Nb5Cu (P4/mmm)
functional: BEEF-vdW
remark: without LO-TO splitting
highest-frequency Γ mode without LO–TO splitting: 222 cm-1

CuNbO3 (P21/c)
functional: HSE12s
computed band gap Eg: 2.02 eV
experiment: CuNbO3 (monoclinic, C2/m): band gap 2.0 eV

metacinnabar (mercury(II) sulfide), uniaxial strain ∥ [110]: +1.2%
functional: HLE16
median optical excitation energy: 3.812 eV

SbAlPAs (I41md)
functional: PBEsol
enthalpy of formation: -0.07 eV atom⁻¹

C6H3F3 (C2/c), at 4.5 GPa
functional: LDA
CBM effective mass: 3.17 m_e

Mo3ReS6Te2 (Cm)
functional: rev-vdW-DF2
enthalpy of formation: -0.69 eV atom⁻¹

Na2TlNbO4 (I-42m)
functional: SCAN
enthalpy of formation: -2.12 eV atom⁻¹

Hf2Ir2CoNiAl2 (P-4m2), uniaxial strain ∥ [100]: +1%
functional: PBEsol
net magnetic moment μ: 0.13 μB/atom